First-principles data

formula; space group; functional; remark; result; experimental value
tetragonal Mg₂GeSe₄; I4̄; HSEsol; -; enthalpy of formation -0.91 eV atom⁻¹; -
Li2IrAl; F-43m; DFT-PBE; -; "calculated density 7.24 g cm⁻³; energy above the convex hull of competing phases -10 meV/atom; atomization energy per atom 3.97 eV atom⁻¹; N(E_F) 0.29 per eV per atom"; -
Cs9Ni8O17; P-1; DFT-r2SCAN; -; enthalpy of formation -1.30 eV atom⁻¹; -
Ba2IrH2; I4/mmm; r2SCAN+D3; -; "calculated density 6.17 g cm⁻³; N(E_F) 0.34 per eV per atom"; -
NaGaH8; C2221; DFT-r2SCAN; -; net magnetic moment μ 0.00 μ_B/atom; -
triclinic Na₃Ni₁₁Co₃O₂₈; P1; r2SCAN+rVV10; -; B_0 92 GPa; -
orthorhombic CoGaAlO₄; Imma; r2SCAN+U; -; net magnetic moment μ 0.00 μ_B/atom; -
triclinic OsGe₄P₄; P1; DFT-HSE06; -; computed min. direct gap 2.13 eV; -
hexagonal CaZnS₂; P6₃mc; DFT-r2SCAN; -; computed min. direct gap 2.30 eV; -
PbTeS3; Pnma; r2SCAN+rVV10; the crystal is unstable; energy release (−ΔE) on reactive uptake of O₂ 4.29 eV per molecule; -
tetragonal Hg₂SnSe₄; I4̄; DFT-HSE06; -; computed min. direct gap 1.04 eV; -
orthorhombic Rb₅Au₄S₈Cl; Pmmm; DFT-r2SCAN; -; "calculated density 4.97 g cm⁻³; energy above the convex hull of competing phases 24 meV/atom; atomization energy per atom 3.19 eV atom⁻¹"; -
monoclinic La₃Gd₅Mg₄Ni₆; Cm; DFT-r2SCAN; -; "largest atomic magnetic moment 7.17 Bohr magnetons; modulus of the electron spin polarization P(E_F) 0.0 %"; -
rhombohedral Ba₂NCl; R3̄m; r2SCAN+rVV10; -; mean atomic volume 27.3 Å^3/atom; -
LaPt2Al2; I4/mmm; DFT-PBEsol; -; net magnetic moment μ 0.00 μ_B/atom; -
tetragonal LiMnAs; P4/nmm; DFT-HSE06; -; "computed min. direct gap 1.84 eV; calculated density 4.15 g cm⁻³"; density 4.02 g/cm³ (LiMnP type, measured density)